First-principles data

compound	space group	system	functional	shortest He-O distance [Å]	shortest He-Ir distance [Å]	distance of He from the nearest ideal O site [Å]
iridium oxide	No. 136	interstitial He, lowest-energy site, He coordinated by 6 O and 2 Ir	r2SCAN	1.92	2.31	1.64